DFT results

TiCuB (space group Cmcm) was studied in AM05, where its electronic density of states near the Fermi level (within about 0.2 eV) equals 0.361 states/eV per atom.

delta-Pd2Al3 (space group P-3m1) was studied in DFT-PBEsol, where its electronic density of states near the Fermi level (within about 0.2 eV) equals 0.231 states/eV per atom.

Within hybrid DFT (HSE06), TiVB$_{2}$ (space group Amm2) is found to have a calculated VBM–CBM gap of 0.00 eV.

Within r²SCAN+D3(BJ), HgGaSSe (space group P6$_{3}$mc) is found to have a ΔE$_{f}$ of -0.28 eV/atom.

ZrSnSi$_{2}$O$_{8}$ (space group I-4) (-3% biaxial strain in the (001) plane) was studied in SevenNet-0 (machine-learned potential), where its cell volume per atom equals 9.9 Å³ per atom.

Hg$_{2}$CdSeTe$_{2}$ (space group P3m1) (on the lattice of Hg2ZnSeTe2) was studied in DFT (r2SCAN), where its average nearest-neighbor distance ⟨d$_{NN}$⟩ equals 2.705 Å and its mean distance between the cadmium site and the 4 closest atoms equals 2.692 Å.

Zr$_{3}$S (space group P6$_{3}$22) was studied in GFN1-xTB (tight binding), where its calculated VBM–CBM gap equals 0.00 eV.

Within DFT (r2SCAN), Mn$_{2}$N (space group P6$_{3}$/mmc) is found to have a bulk modulus B$_{0}$ of 347 GPa.